First-principles data

| formula | symmetry | system | functional | remark | result |
|---|---|---|---|---|---|
| Ca2RhAl3 | No. 194 | - | PET-OMat-S (machine-learned potential) | - | lowest zone-center optical phonon frequency (negative if imaginary) 101.3 cm^-1 |
| MgZn4S3Te2(11-20) surface | No. 160 | 6.0 Å film | PBEsol | - | surface energy 0.29 J/m² |
| TaNb3O8(001) surface | No. 71 | 7.0 Å film | optPBE-vdW | doubtful: the cell may not be fully relaxed | DOS near EF (about ±0.2 eV) 0.620 states/eV per atom |
| zinc-blende indium arsenide | No. 216 | silicon-on-arsenic substitution, 1 in 16 | AM05 | doubtful: it includes the strain energy of another functional's geometry | substitution energy 1.48 eV |